Calculated properties

Al₂SeO₆ [Pnnm, orthorhombic] | DFT (r2SCAN) | frequency of the highest polar LO mode 879 cm-1
NaGeTaO5 [C2/c] | DFT (r2SCAN) | frequency of the highest polar LO mode 909 cm-1
BaCu(PO4)F [P212121] | DFT (r2SCAN) | per-axis rms displacement of Ba atoms from equilibrium at 298 K 0.095 Å | per-axis rms displacement of Cu atoms from equilibrium at 298 K 0.084 Å | per-axis rms displacement of P atoms from equilibrium at 298 K 0.074 Å | per-axis rms displacement of O atoms from equilibrium at 298 K 0.102 Å | per-axis rms displacement of F atoms from equilibrium at 298 K 0.110 Å
MgMo₃S₄ [P1̄, triclinic], valence-band holes | r2SCAN + spin-orbit coupling (remark: The undoped crystal's own electrons and holes change the coefficient by 10 μV/K or more up to 10¹⁸ per cm³ at 900 K, and the second set's often at heavier doping and lower temperature too. Those values hang on the gap, and on giving electrons and holes the same relaxation time. r2SCAN usually makes a gap too narrow. HSE06 gives these bands a gap of 1.89 eV) | maximum S²σ/τ at 300 K 13 ×10¹⁰ W/(m K² s) | maximum S²σ/τ at 600 K 20 ×10¹⁰ W/(m K² s) | maximum S²σ/τ at 900 K 22 ×10¹⁰ W/(m K² s)
MgIn₂Se₂S₂ [R3̄m, rhombohedral] | r2SCAN + spin-orbit coupling | intrinsic a-axis conductivity normalised by the relaxation time τ at 900 K 0.00055 ×10¹⁸ per Ω m s | intrinsic σ/τ along c at 900 K 0.00033 ×10¹⁸ per Ω m s
YNbPt₂Sn₂ [Pmn2₁, orthorhombic], electrons as charge carriers | r2SCAN + spin-orbit coupling (remark: The undoped crystal's own electrons and holes change the coefficient by 10 μV/K or more up to 10¹⁸ per cm³ at 600 K and up to 10¹⁹ at 900 K, and the second set's often at heavier doping and lower temperature too. Those values hang on the gap, and on giving electrons and holes the same relaxation time. HSE06 gives these bands a gap of 0.93 eV) | Seebeck coefficient (1e+18 cm⁻³ doping, 900 K) -118 uV/K | Seebeck coefficient (1e+19 cm⁻³ doping, 900 K) -351 uV/K | Seebeck coefficient (1e+20 cm⁻³ doping, 900 K) -303 uV/K | Seebeck coefficient (1e+21 cm⁻³ doping, 900 K) -134 uV/K
Ca2GaTaO6 [P21/c] | DFT (r2SCAN) | calcium phonon band centre 212 cm-1 | gallium phonon band centre 233 cm-1 | tantalum phonon band centre 186 cm-1 | oxygen phonon band centre 434 cm-1
VAu₂ [Immm, orthorhombic], temperature: 300 K | DFT (r2SCAN) (remark: metallic, and in good metals electrons carry most of the heat; the lattice part leaves out scattering by electrons, so may be too high) | carrier thermal conductivity LσT at 300 K calculated with PBEsol 18 W/(m·K) | lattice thermal conductivity (κl) along [100] 6.1 W/(m·K) | b-direction phonon thermal conductivity kph 7.3 W/(m·K) | κL,c 7.4 W/(m·K)
SrTeSe2 [Pm] | r2SCAN+rVV10 and r2SCAN (remark: signs depend on the cell's orientation) | d31 coefficient 3.7 pC/N | d32 coefficient 12.0 pC/N | d33 coefficient 4.1 pC/N | d35 coefficient -71.9 pC/N
NdPd₂Si [Pnma, orthorhombic] | DFT (r2SCAN) | resistivity ρ at 300 K 96.0 μΩ cm
Lu₄Hf₃O₁₂ [P1̄, triclinic], valence-band holes | r2SCAN + spin-orbit coupling (remark: The holes are so heavy that they may hop rather than move in bands, which the calculation assumes) | Seebeck coefficient (1e+18 cm⁻³ doping, 900 K) 886 uV/K | Seebeck coefficient (1e+19 cm⁻³ doping, 900 K) 687 uV/K | Seebeck coefficient (1e+20 cm⁻³ doping, 900 K) 489 uV/K | Seebeck coefficient (1e+21 cm⁻³ doping, 900 K) 292 uV/K
BaAg₂GeSe₂S₂ [C2, monoclinic] | r2SCAN+rVV10 and r2SCAN (remark: signs depend on the cell's orientation) | d14 coefficient -1.3 pC/N | d16 coefficient 14.1 pC/N | d21 coefficient 2.9 pC/N | d22 coefficient 1.0 pC/N | d23 coefficient 0.2 pC/N | d25 coefficient 2.4 pC/N
SrP₃ [C2/m, monoclinic] | DFT (r2SCAN) | highest lattice vibrational frequency 463 cm-1 | phonon band centre 234 cm-1 | Debye temperature from the mean lattice vibrational frequency 449 K | width of the largest phonon bandgap 33 cm-1 | E_ZPE 43.5 meV per atom | mass-specific isochoric heat capacity at 298 K 0.486 J g⁻¹ K⁻¹
Er₃CuSnS₇ [P6₃, hexagonal] | DFT (r2SCAN) | second-order elastic constant C11 119 GPa | second-order elastic constant C12 44.8 GPa | second-order elastic constant C13 48.9 GPa | second-order elastic constant C33 88.8 GPa | second-order elastic constant C44 31.3 GPa
Sr₃In₂As₄ [C2/c, monoclinic], temperature: 300 K | r2SCAN+rVV10 | frequency ω at which the normalized cumulative κL reaches 50% 33 cm-1 | frequency ω at which the normalized cumulative κL reaches 90% 117 cm-1
Cu₂CrS₄ [I4̄2m, tetragonal] | HSE06 + spin-orbit coupling | undoped Seebeck coefficient at 600 K in the density-of-states scattering model 696 uV/K | undoped Seebeck coefficient at 900 K in the density-of-states scattering model 577 uV/K